Calculated properties

crystal	space group	system	method	surface energy [J/m²]
TiPdSi2	Pmn21	(100) surface, 3.9 Å film	PBEsol	1.5